DFT results

Q: What does r²SCAN give for Sc2Rh3Zn2 (C2/m)?
A: The absorption of a small sphere in water (400 to 700 nm) is 18 μm²/μm³ and the absorption of a small sphere in water (700 to 1350 nm) is 5.3 μm²/μm³.